* amorphous organosilica (SiCOH) with a quarter of its siloxane linkages replaced by Si-CH$_{2}$-Si (represented by Si$_{32}$C$_{16}$O$_{48}$H$_{32}$), one HF molecule, at the bottleneck of one simulation cell, within a ring of 7 Si and 7 O, centered 2.42 Å from the nearest atom of the unperturbed glass, shortest contact H···O 1.59 Å: transition-state theory on r²SCAN+rVV10 (remark: not checked against measurements; the glass is a bond-switching model; uncertain by an order of magnitude or more; a real film may be far more permeable) log₁₀[P/(mol m⁻¹ s⁻¹ Pa⁻¹)] (that cell, dilute gas, 200 °C) -13.4, log₁₀[P/(mol m⁻¹ s⁻¹ Pa⁻¹)] (that cell, dilute gas, 400 °C) -13.9
* wurtzite GaN (P63mc), interstitial W, in its lowest form at each charge: HSE06 (remark: not checked against measurements) formation enthalpy change ΔH$_{f}$ of the defect (q = +3, E$_{F}$ = E$_{VBM}$) at -1.5% hydrostatic volumetric strain 396 meV, formation enthalpy change ΔH$_{f}$ of the defect (q = +3, E$_{F}$ = E$_{VBM}$) at +1.5% hydrostatic volumetric strain -403 meV, E$_{form}$(ε$_{biax}$ = +2%) − E$_{form}$(ε$_{biax}$ = 0), (001) plane, q = +3, E$_{F}$ = E$_{V}$ -574 meV, formation energy at -1% strain under [100] uniaxial stress relative to the unstrained crystal, charge state +3, energetically most favourable orientation, Fermi level at the valence band maximum 270 meV, formation energy at +1% strain under [100] uniaxial stress relative to the unstrained crystal, charge state +3, energetically most favourable orientation, Fermi level at the valence band maximum -84 meV
* reaction Al(CH3CH(CH2)CH3)2* + ScCp2Cl* → Al(CH3CH(CH2)CH3)2Cl* + ScCp2* on Al/Sc-terminated Al3Sc(111): rev-vdW-DF2 (remark: this method missed its lab check) activation energy relative to the separately adsorbed reactants 0.51 eV
* rutile TiO2, (001) film at -1% biaxial strain, space group P42/mnm, the ideal rutile cell's axes a ≤ b, single domain at 0 K and fixed strain: PBEsol (remark: the same calculation in r2SCAN+rVV10 missed its lab check; functionals disagree over twofold along one direction; undoped rutile TiO2 comes out much too soft) mean static dielectric constant ε$_{0}$ 410, static dielectric constant ε$_{s}$ normal to the film plane 670, ε$_{a}$(0) 278, static permittivity in the b direction 278, static dielectric constant along c 670
* clean Ru(0001) surface, N atom (in C6H14NSi; bonded to 2 C and Si) of reacted SiH3(NiPr2) (split into C6H14NSi (on Ru) and 3 × H (on Ru)), 0.99 nm⁻² coverage: PBEsol ΔSCF on r²SCAN+rVV10 geometries (remark: not checked against measurements; other products may be lower) N 1s CLS (reference: N bonded to 2 C and Si in SiH$_{3}$(NiPr$_{2}$) gas, WF of the adsorbate-free surface added) -0.69 eV
* the reaction NO* → N* + O* on Ni/Si-terminated NiSi(010) (axes b < a < c): r²SCAN+rVV10//rev-vdW-DF2 (remark: not checked against measurements) ΔE of reaction with adsorbates at infinite separation -3.25 eV
* Pt2B (P63/mmc), r2SCAN structure: LAK + Boltzmann transport with a constant mean free path (remark: the same calculation in r2SCAN missed its lab check; the lattice has imaginary phonons at 295 K in one or more functionals) low-field Hall coefficient R$_{0}$ for H ∥ a at T = 295 K 1.27 ×10⁻¹⁰ m³/C, low-field ordinary Hall coefficient R$_{H}$ at 295 K for B ∥ c 1.16 ×10⁻¹⁰ m³/C, direction-averaged ordinary low-field Hall coefficient R$_{H}$ at 295 K (negative for electrons) 1.23 ×10⁻¹⁰ m³/C
* bare Cu(100) surface, ordered monolayer of the alkyne C10H18 (R-C≡CH → RCC* + ½ H2, R = octyl), 3.94 molecules per square nanometre, with 1 in the computational cell: rev-vdW-DF2 (remark: this kind of calculation missed its lab check) monolayer thickness d between the uppermost atoms of the uncoated substrate and of the molecules, neglecting H 8.6 Å
* Pt adatom at a close-packed Mo(110) step: transition-state theory on r²SCAN+rVV10 (remark: this method missed its lab check on barriers; the slab's magnetism may be an artefact; the prefactor is assumed, and may be tenfold off) push-out rate per path for descending the step at 25 °C 0.0013 s⁻¹, push-out rate per path for descending the step at 100 °C 1.3 s⁻¹, push-out rate per path for descending the step at 250 °C 3400 s⁻¹, push-out rate per path for descending the step at 400 °C 260000 s⁻¹
* Zr$_{5}$SiSb$_{3}$ (P6$_{3}$/mcm), relaxed using the r2SCAN functional: PBEsol + Boltzmann transport with a constant relaxation time (remark: the same calculation in r2SCAN missed its lab check on Hall coefficients for a constant mean free path) low-field Hall coefficient R$_{0}$ for H ∥ a at T = 295 K -24.7 ×10⁻¹⁰ m³/C, low-field ordinary Hall coefficient R$_{H}$ at 295 K for B ∥ c -15.1 ×10⁻¹⁰ m³/C, direction-averaged ordinary low-field Hall coefficient R$_{H}$ at 295 K (negative for electrons) -21.5 ×10⁻¹⁰ m³/C
* glassy InGaZnO$_{4}$, O atom (bonded to 1 In, 1 Ga and 1 Zn; 2.80 Å from the defect) at an O vacancy holding one H (charge -1; as H on metal; the missing O was bonded to 3 In and 1 Zn; nearest metals Zn at 1.5 Å, Zn at 1.7 Å, Zn at 1.8 Å, Zn at 2.4 Å and Zn at 3.2 Å): r2SCAN (remark: such values missed their lab check; a learned potential made the glass; metals trap two of the electrons, and in HSE06 such forms are almost never as stable as charge +1; includes a lasting rearrangement of the glass) ¹⁷O quadrupolar coupling constant C_Q 4.24 MHz, η$_{Q}$ 0.52
* antipolar orthorhombic (Pbca) Hf0.5Zr0.5O2 with Si on 9.38% of the cation sites, stress-free, one quasi-random Zr15Hf14Si3O64 cell: r²SCAN+rVV10 volume per cation 32.78 Å3
* β-SiC, Si-site P (P$_{Si}$), q = +1: r2SCAN direction-independent on-site spring constant k of phosphorus 30.5 eV/Å²
* monoclinic HfO$_{2}$, Ta at an interstitial site (Ta$_{i}$), spin state with total moment 1 μB for defect charge +2 and 0 μB for defect charge +1: HSE06 (remark: the host also self-traps holes; such energies were too low in their lab check) vertical emission energy for radiative hole capture at charge state +1 3.36 eV, E$_{abs}$ for hole photoemission to the valence band from q = +2 (vertical) 4.86 eV
* a-Si$_{3}$N$_{4}$ slab terminated by NH$_{2}$ (4.3 nm⁻²) and NH (4.3 nm⁻²), butyltrihydroxysilane adsorbed, simulation cell cross-section 1.16 nm²: transition-state theory on ωB97M-V//r²SCAN+rVV10 (remark: not checked against measurements; one patch of a glass that a learned potential made; the slab has a lower form) activation energy for molecular desorption from the Arrhenius equation at 250 °C 1.32 eV, log10(k$_{des}$/s⁻¹) for molecular desorption at 150 °C 4.5, log10(k$_{des}$/s⁻¹) for molecular desorption at 250 °C 7.5, log10(k$_{des}$/s⁻¹) for molecular desorption at 350 °C 9.5, log10(k$_{des}$/s⁻¹) for molecular desorption at 450 °C 11.0
* the gas-phase dissociative ionization e⁻ + PbH → Pb + H⁺ + 2 e⁻: r²SCAN-D4//ωB97X-D3(BJ) (remark: not checked against measurements; an atom's spin-orbit lowering may be too small) thermodynamic threshold (T = 0 K) 15.55 eV